Within r²SCAN, an O atom (bonded to 3 In and 1 Zn; 3.68 Å from the defect) at interstitial H (charge -1; as H on metal; nearest metals In at 1.9 Å, In at 2.2 Å, Ga at 2.6 Å, Ga at 2.6 Å and Zn at 2.8 Å) in amorphous InGaZnO4 (a-InGaZnO4) (remark: not checked against measurements; a learned potential made the glass; usually not the lowest form at this charge; without the cell's charged background, about 0.2 eV higher per unit of positive charge; with the core hole its sign may differ) is found to have an initial-state O 1s binding-energy shift (relative to its element's mean in the defect-free film) of -0.15 eV and an initial-state O 1s binding-energy shift (relative to the same atom without the defect) of -0.07 eV.